Calculated properties

With PET-MAD-S 1.6 (machine-learned potential), we obtain for CaY2SnN (space group P4/mmm) a lowest Γ-point phonon frequency excluding acoustic modes (imaginary reported as negative) of 122.3 cm^-1.
With SevenNet-0 (machine-learned potential), we obtain for awaruite (Ni$_3$Fe) (-3% uniaxial strain along [110]) a lowest Γ-point phonon frequency excluding acoustic modes (imaginary reported as negative) of 186.9 cm^-1.
With DFT (r2SCAN), we obtain for SrBr3 (space group P-1) a lowest Γ-point phonon frequency excluding acoustic modes (imaginary reported as negative) of 42.37 cm^-1, a direction-averaged optical dielectric constant of 3.941 and a n$_{avg}$ (long-wavelength limit, mean over directions) of 1.985.
Calculations on Pb$_4$GeSe$_3$Te$_2$ (space group R3m, rhombohedral) (on the lattice of Pb4SnSe3Te2) with DFT (PBEsol) yield a lowest Γ-point phonon frequency excluding acoustic modes (imaginary reported as negative) of -67.26 cm^-1.
Calculations on BaSr$_3$Cl$_4$Br$_4$ (space group I4mm, tetragonal) with DFT (r2SCAN) yield a lowest Γ-point phonon frequency excluding acoustic modes (imaginary reported as negative) of 43.32 cm^-1, a direction-averaged optical dielectric constant of 2.945, a n$_{avg}$ (long-wavelength limit, mean over directions) of 1.716 and a birefringence n$_∥$ − n$_⊥$ relative to the optic axis of -0.008.
Calculations on TiSiC2 (space group P-4m2) (+2.4% uniaxial strain along [100]) with DFT (r2SCAN) yield a lowest Γ-point phonon frequency excluding acoustic modes (imaginary reported as negative) of 274.2 cm^-1, a lattice thermal conductivity at 300 K, averaged over x, y and z of 97.55 W/m·K, a κ$_L$ perpendicular to c at 300 K of 112.7 W/m·K, a lattice contribution to the c-axis thermal conductivity at 300 K of 67.28 W/m·K and a mean phonon thermal conductivity κ$_{ph}$ at 300 K, excluding phonon-isotope scattering of 107.9 W/m·K.
With EAM (force field), we obtain for hcp Al (space group P63/mmc) (+3.6% shear strain between [1-100] and [0001]) a lowest Γ-point phonon frequency excluding acoustic modes (imaginary reported as negative) of 116.8 cm^-1.
With DFT (PBEsol), we obtain for MgPbSn2Te4 (space group P2/m) a lowest Γ-point phonon frequency excluding acoustic modes (imaginary reported as negative) of 32.81 cm^-1.